{"compound": "CuPt3", "space_group": "P4/mmm", "method": "vdW-DF3-opt2", "electronic density of states near the Fermi level (within about 0.2 eV) [states/eV per atom]": 1.429, "average band velocity magnitude at EF [10⁵ m/s]": 3.290}
{"compound": "In3Ir2Mg3Rh", "space_group": "P-62m", "system": "(10-10) facet, 19.9 Å thick", "method": "HISS", "electronic density of states near the Fermi level (within about 0.2 eV) [states/eV per atom]": 0.306}